Calculated properties

Q: What does CCSD(T)//ωB97X-D3(BJ) give for the gas-phase ion-pair formation e⁻ + Ir(OH)2 → Ir(OH)⁺ + OH⁻ + e⁻ (remark: not checked against measurements; a ground state's spin is unsure)?
A: The thermochemical reaction threshold ΔE(0 K) is 11.00 eV.

Q: What does r²SCAN+rVV10 give for 1-octanethiol adsorbed on amorphous Al2O3 with 7.2×10¹⁴ OH/cm² (simulation cell cross-section 2.22 nm²) (remark: one patch of a glass that a learned potential made; the slab has a lower form)?
A: The nearest-neighbour distance from the molecule's S to surface Al is 2.56 Å and the Q_Bader(adsorbate) is 0.03 e.

Task: estimate the r2SCAN result for cleavage on the (100) plane of ruthenium aluminide (space group Pm-3m) (cleaved between atomic layers 1.49 Å apart, one surface Ru-terminated and the other Al-terminated) (remark: r2SCAN probably overstates the clean faces' magnetism).
Answer: unrelaxed separation energy at an opening displacement of 1.05 Å 3.075 J/m^2, unrelaxed separation energy at an opening displacement of 1.4 Å 4.018 J/m^2, unrelaxed separation energy at an opening displacement of 1.9 Å 4.907 J/m^2, unrelaxed separation energy at an opening displacement of 2.6 Å 5.567 J/m^2, unrelaxed separation energy at an opening displacement of 3.6 Å 5.932 J/m^2 and rigid separation energy in the large-separation limit 6.105 J/m^2

Task: estimate the PBEsol result for Hf0.5Zr0.5O2 in the tetragonal P42/nmc phase with 6.25% germanium substitution on the cation sublattice (on a (001) polar-phase template at 0% epitaxial strain, in its own energetically favored orientation, one Hf15Zr15Ge2O64 quasirandom configuration) (remark: not checked against measurements; the tetragonal cell is distorted, and is tetragonal only on average).
Answer: computed VBM–CBM gap (counting any defect levels) 4.3 eV

Task: estimate the r2SCAN result for a Zn atom (with a share of the trapped electrons; neighbours O at 1.91, 2.00 and 2.12 Å; nearest metal In at 2.63 Å; 4.03 Å from the defect) at interstitial H (charge -1; as a hydroxyl; nearest metals Zn at 2.4 Å, In at 2.7 Å, Ga at 3.0 Å, Zn at 3.4 Å and Zn at 4.0 Å) in amorphous InGaZnO4 of low density (4.75 g/cm³) (remark: such values missed their lab check; a learned potential made the glass; metals trap two of the electrons, and in HSE06 such forms are almost never as stable as charge +1; includes a lasting rearrangement of the glass).
Answer: ⁶⁷Zn NMR quadrupolar coupling parameter C_Q -18.8 MHz and EFG asymmetry parameter η 0.80

Q: What does PBEsol give for defective SrTiO3 in the perovskite structure with 1 O vacancy and 1 Ti-site Mg per 4 f.u. (minimum-energy configuration among those sampled, fully optimized, Pm symmetry, a ≤ b ≤ c in pseudocubic notation, monodomain, clamped-cell response at 0 K) (remark: the same calculation in r2SCAN+rVV10 missed its lab check; seems to include a switch that may be irreversible; the cell is polar, so this may be a frozen ferroelectric's response; omits the quantum motion that keeps real SrTiO3 non-polar)?
A: The ΔD/(ε0 ΔE) along c between E = ±1 MV/cm is 159, the electric polarisation induced by a 1 MV/cm field in the less polarisable sense of the c axis is 8.07 μC/cm2, the stored energy density U for a 1 MV/cm field in the less polarizable sense of the c axis is 3.21 J/cm³, the field-induced polarization at 1 MV/cm along c (softer field polarity) is 19.94 μC/cm2 and the U_stored (E = 1 MV/cm, E ∥ c, softer polarity) is 3.82 J/cm³.

Q: What does ωB97M-V//ωB97X-D3(BJ) give for dissociative electron capture by gaseous CHF2I to give CF2I + H⁻ (remark: not checked against measurements)?
A: The thermochemical reaction threshold ΔE(0 K) is 3.41 eV.

Q: What does PBEsol ΔSCF on r²SCAN+rVV10 geometries give for a Si atom (in C4H10NSi; bonded to H and N, and to 3 Ru of the surface) of reacted SiH3(NEt2) (split into C4H10NSi (on Ru) and 3 × H (on Ru)) on clean Ru(0001) surface (adsorbed at a surface density of 0.99 × 10¹⁴ per cm²) (remark: its lab check passed, but had no case like this; other products may be lower)?
A: The silicon 2p3/2 electron binding energy below the Fermi level after calibration against a single experimental peak is 99.42 eV.

Q: What does harmonic transition-state theory on r²SCAN+rVV10//rev-vdW-DF2 give for the reaction CH3CHC* → CH2CHC* + H* on Si-terminated ZrSi2(021) (axes c < a < b) (remark: the same calculation in rev-vdW-DF2 missed its lab check on barriers)?
A: The log10 of the forward rate constant in s⁻¹ at 200 °C is 2.0, the log10 of the forward rate constant in s⁻¹ at 300 °C is 3.8, the log10 of the forward rate constant in s⁻¹ at 400 °C is 5.0 and the lg(k_rev/s⁻¹) at 300 °C, site-normalised, unit coverages is -0.5.

Q: What does ωB97M-V//ωB97X-D3(BJ) give for the gas-phase dissociative electron attachment e⁻ + Nb(NtBu)Br2 → Nb(NtBu)Br⁻ + Br (remark: not checked against measurements)?
A: The thermochemical reaction threshold ΔE(0 K) is 2.75 eV.

Task: estimate the LAK on r²SCAN geometries result for an O atom (bonded to 1 In and 2 Ga; 1.79 Å from the defect) at an O vacancy (charge +2; the missing O was bonded to 1 In and 2 Ga; nearest metals In at 1.8 Å, Ga at 1.9 Å, Ga at 2.2 Å, Ga at 3.5 Å and Zn at 3.7 Å) in a-InGaZnO (In:Ga:Zn = 1:2:1) (remark: such values missed their lab check; a learned potential made the glass; includes a lasting rearrangement of the glass).
Answer: ¹⁷O quadrupole coupling C_Q (eQV_zz/h) 5.22 MHz

Task: estimate the r²SCAN+rVV10//rev-vdW-DF2 result for the surface reaction Al(C2H5)2Cl_ads → Al(C2H5)2_ads + Cl_ads on IrAl(110), Al/Ir termination (remark: this method puts whole depositions too far uphill).
Answer: energy change of the surface reaction, each species adsorbed on its own 0.13 eV

Q: What does HSE06-D3(BJ)//r²SCAN+rVV10 give for the etch step (*Si)3SiBr + HBr(g) → (*Si)2SiBr2 + *SiH (HBr breaking the Si-Si back bond) on H-terminated Si(111) (one H per surface Si atom) (supercell cross-section 1.15 nm²) (remark: its k-points omit Γ, so the gap may be too wide)?
A: The computed initial thin-slab band gap including surface states is 1.85 eV, the highest occupied level of the slab relative to the vacuum level before reaction is -5.50 eV and the slab LUMO energy vs. vacuum before the reaction step is -3.65 eV.

Q: What does HSE06 give for carbon substituting for aluminum (C_Al) in aluminum nitride (charge -2, spin 1/2, about Cs symmetry, nucleus: Al with 4 N at 1.86 to 1.90 Å, 2.95 Å from the atom with the most spin, mean of 2 alike) (remark: this charge is never the stable one; the isotropic part lacks core polarization)?
A: The principal ²⁷Al hyperfine coupling of smallest magnitude is 15.5 MHz, the aluminum-27 A-tensor principal value ranked second by magnitude is 16.3 MHz and the largest-magnitude principal value of the ²⁷Al hyperfine tensor is 22.1 MHz.

Q: What does RPBE give for Al self-diffusion along the Σ11 (332)[1-10] symmetric tilt grain boundary in fcc Al (remark: the same calculation in r2SCAN missed its lab check; may depend on the cell's width)?
A: The Em^SIA along [11-3] for Al is 0.70 eV.

Task: estimate the harmonic transition-state theory on r²SCAN+rVV10//rev-vdW-DF2 result for C2H4* → CH2CH* + H* on Rh(211) (remark: the same calculation in rev-vdW-DF2 missed its lab check on barriers; the slab's lower magnetic state isn't used).
Answer: log10 of the forward rate constant in s⁻¹ at 200 °C 9.2, log10 of the forward rate constant in s⁻¹ at 300 °C 9.8, log10 of the forward rate constant in s⁻¹ at 400 °C 10.3, lg(k_rev/s⁻¹) at 300 °C, site-normalised, unit coverages 8.6 and log10 of the reactive sticking coefficient at 300 °C 0.0

Q: What does ωB97M-V/SMD//B3LYP-D4 with no outer waters give for the aqueous conversion of [PbF2(H2O)] (distorted trigonal pyramidal, singlet) to [PbF2] (bent, singlet) (liquid water as the balancing species) (remark: not checked against measurements)?
A: The standard Gibbs free energy change at 25 °C is 6.6 kJ/mol.

Task: estimate the PBE0-D3(BJ)/SMD//B3LYP-D4 result for HF-induced Ge-H cleavage in Ge(GeH3)(OH)2-H (Ge cluster model, aqueous) (3 additional explicit H₂O, etchant at 1 mol L⁻¹, associative reaction path) (remark: this method missed its lab check; the change with temperature is unreliable; ωB97M-V's barriers for Ge and SiGe are far above those from measured etch rates).
Answer: common logarithm of the transition-state theory (TST) rate per bond per second in 1 molar etchant at 80 °C -5.0

Q: What does LAK ΔSCF on r²SCAN geometries give for an O atom (bonded to 1 Si at 1.59 Å and 1 Pt at 2.00 Å with an angle of 132°; 1.8 Å into the amorphous SiO2 from the electrode's outer plane) in a stack of Pt/a-SiO2/Pt junction with (111)-oriented electrodes (remark: atoms' shifts narrowly missed their lab check; one small model of the interface; the stack has a lower, rebuilt form; the oxide's binding energies are probably too high)?
A: The O 1s CEBE (zero at EF, scale calibrated to one measured line) is 529.43 eV.

Q: What does B2GP-PLYP-D3(BJ)//ωB97X-D3(BJ) give for gaseous LaCp2⁻ (singlet, anion of: bis(cyclopentadienyl)lanthanum) (remark: a ground state's spin is unsure)?
A: The relative electronic energy of the triplet (singlet = 0) is 0.05 eV.

Task: estimate the r²SCAN + a Boltzmann size-effect model result for 9R lithium (space group R-3m) ((0001) single crystal, transport along [11-20], fully diffuse surface scattering (p = 0)).
Answer: thin-film resistivity at 295 K and 5 nm thickness 19.9 micro-ohm cm, thin-film resistivity at 295 K and 10 nm thickness 14.8 micro-ohm cm and thin-film resistivity at 295 K and 20 nm thickness 12.0 micro-ohm cm

Q: What does r²SCAN+rVV10 give for layered hexagonal (held flat) Al0.75Sc0.25N with Ga on 16.7% of the cation sites (clamped to the wurtzite phase's (0001) plane at +1% biaxial strain, one quasi-random Al28Sc12Ga8N48 cell)?
A: The ECN of N is 3.6 and the average first-shell bond length of N is 1.909 Å.

Task: estimate the rev-vdW-DF2 result for B2 adsorbed on Ir(211).
Answer: q_ads (Bader) 0.43 e, change in work function due to adsorption of one adsorbate per 1.09 nm² 0.06 eV and highest harmonic wavenumber of the adsorbate 1086 cm^-1

Task: estimate the HSE06 result for substitutional C on the O site in the W(001)/orthorhombic Hf0.5Zr0.5O2/W(001) stack (electrode plane in contact with the oxide, interface 1, first shell of 2 Hf + 1 W, defect coverage 7.5×10¹³ cm⁻²) (remark: one site in one model; the defect moves or rebonds away from this site; only its sign was checked against measurements).
Answer: electron injection barrier shift (positive = EWF increase) 0.00 eV